Computed values

mercury beryllium sulfide (HgBeS2) [Pna2_1], N at the S position, Wyckoff site 4a, x = 0.11, y = 0.16, z = 0.6; HSE06 (remark: further charges may be stable); transition level ε(-1/+1) measured from the VBM: 0.69 eV; transition level ε(-1/+1) measured down from the CBM: 1.89 eV